{"formula": "thermal ALD of Ru on Ru(0001) from Ru(PhEt)(chd), then O3, then H2", "case": "doses: 10 Pa for 2 s then 100 Pa for 10 s then 100 Pa for 10 s, with 5 s purges, PhEt: ethylbenzene, chd: 1,3-cyclohexadiene", "xc": "a mean-field microkinetic model on RPBE//rev-vdW-DF2 (worse than guessing on published processes)", "remark": "this model missed its lab check; the model has no sink for the precursor's carbon, so any that stays limits growth; no growth of Ru, with solid RuO2 favoured; that may be false, as this functional puts deposition too far uphill", "net growth per cycle of ruthenium at a deposition temperature of 100 °C [atoms/nm²]": 0.00}
{"formula": "aniline adsorbed on bare β-Mo2N(001)", "case": "intact molecule, surface coverage 0.69 nm^-2", "xc": "rev-vdW-DF2", "remark": "the same calculation in r2SCAN+rVV10 missed its lab check; the surface is metastable, as it has a lower form", "ΔE_ads (negative means binding) [eV]": -2.37}
{"formula": "amorphous Ta2O5 with 4.7 OH per 100 Å² of surface", "case": "reaction [C2H5O]* + MoCl5 → Cl* + [C2H5O]MoCl4 at a full inhibitor layer of ethanol (bound by EtOH + OH* → C2H5O* + H2O; 4.7 per nm²), in-plane cell area 1.27 nm²", "xc": "rev-vdW-DF2//r2SCAN+rVV10", "remark": "not checked against measurements; in the adsorbed product the ligand only bridges to the surface; one patch of a glass that a learned potential made; the slab has a lower form", "reaction energy with the products still adsorbed, referenced to the separated reactants [eV]": -1.05}
{"formula": "NH2-covered α-cristobalite SiO2(101) (coverage 4.9 nm⁻²)", "case": "reaction N-H* + ZrCl4 → N-ZrCl3* + HCl (first ligand exchange), A_cell = 1.63 nm²", "xc": "HSE06-D3(BJ)//r2SCAN+rVV10 with a ωB97M-V cluster correction", "remark": "r2SCAN+rVV10 missed its lab check on barriers; the surface is metastable, as it has a lower form", "ΔE‡ relative to the adsorbed reactants [eV]": 1.27, "energy of the transition state with respect to the infinitely separated reactants [eV]": -0.60, "reverse activation energy relative to the adsorbed products [eV]": 0.18, "overall energy barrier including desorption (largest rise from any state to a subsequent one) [eV]": 1.35}